Simulation summary

According to strained cells' levels (r2SCAN, without spin-orbit coupling), rhombohedral LiTl2ZnScTe4 [R3m, rhombohedral] (temperature: 600, bands: hse06, carriers: holes, doping: 19) has a hole deformation potential of 3.2 eV.
According to strained cells' levels (r2SCAN, without spin-orbit coupling), orthorhombic ordered Mg0.5Cd0.5Sb2 [F222, orthorhombic] (temperature: 300, bands: hse06, carriers: holes, doping: 19) has a hole deformation potential of 1.2 eV.